formula; symmetry; method; result
cubic PdAuAgIn; F-43m, no. 216; r²SCAN; "density of states within about 0.2 eV of the Fermi level 0.311 states/eV per atom; mean Fermi velocity 12.06 10⁵ m/s"
triclinic C8H14O6Te2; P-1, no. 2; HSE06+D3; "density 2.659 g/cm³; mean distance to the nearest neighbour 1.173 Å; lattice constant a 6.735 Å; lattice constant b 6.956 Å; lattice constant c 7.145 Å; mean distance from the Te site to its first shell of neighbours 1.891 Å"